Task: estimate the DFT-r2SCAN result for CaMgSi in Pnma, orthorhombic.
Answer: average partial charge on calcium by Bader partitioning 1.35 e, average partial charge on magnesium by Bader partitioning 1.48 e and average partial charge on silicon by Bader partitioning -2.84 e

Task: estimate the DFT-r2SCAN result for Rb₂AuNpO₆ in I4/mmm, tetragonal.
Answer: mean Rb Bader volume 23.8 Å³, mean Au Bader volume 18.1 Å³, mean Np Bader volume 13.1 Å³ and mean O Bader volume 14.4 Å³